| crystal | system | method | minimum C–H bond length [Å] | length of the longest carbon–hydrogen bond [Å] | length of the shortest carbon–carbon bond [Å] | largest bond length d(C–C) [Å] | Δz above the uppermost heavy atom of the adsorbate-free surface [Å] |
|---|---|---|---|---|---|---|---|
| α-cristobalite SiO2(101) with 4.9 Q³ silanols/nm² | C atom (bonded to 2 H and 2 C; one of 2 alike) of intact adsorbed Mg(EtCp)2, surface coverage 0.61 nm⁻² | r2SCAN+rVV10 | 1.09 | 1.10 | 1.50 | 1.53 | 2.3 |